DFT results

| Formula | Case | Theory | Remark | Minimum principal static relative permittivity | Median eigenvalue of the static permittivity tensor εs | Maximum principal static relative permittivity |
|---|---|---|---|---|---|---|
| perovskite CaTiO3 with 1 La for Ca and 1 Al for Ti in 8 formula units | one quasi-random cell, stress-free, space group P1, pseudocubic axes a ≤ b ≤ c, single domain at 0 K and fixed strain | DFT (LDA) | the same calculation in r2SCAN+rVV10 missed its lab check; functionals disagree over twofold along one direction; r2SCAN+rVV10 overestimates undoped CaTiO3's permittivity | 112 | 134 | 157 |
| rutile TiO2 with 3 Zr for Ti in 8 formula units | one quasi-random cell, stress-free, space group Cm, the ideal rutile cell's axes a ≤ b, single domain at 0 K and fixed strain | DFT (LDA) | the same calculation in r2SCAN+rVV10 missed its lab check; the cell is polar, so this may be a frozen ferroelectric's response; undoped rutile TiO2 comes out much too soft | 58.8 | 88.2 | 338 |